Simulation summary

We ran r2SCAN meta-GGA on a Ga atom (bonded to 4 O; 2.81 Å from the defect) at interstitial H (charge +1; as a hydroxyl; nearest metals Ga at 2.4 Å, In at 2.7 Å, Ga at 2.8 Å, Zn at 2.9 Å and Ga at 2.9 Å) in low-density a-InGaZnO4 model with ρ = 5.53 g·cm⁻³ (remark: not checked against measurements; a learned potential made the glass; without the cell's charged background, about 0.2 eV higher per unit of positive charge; with the core hole its sign may differ) and found that its initial-state Ga 1s binding-energy shift (relative to its element's mean in the defect-free film) is -0.22 eV and its initial-state Ga 1s binding-energy shift (relative to the same atom without the defect) is 0.09 eV.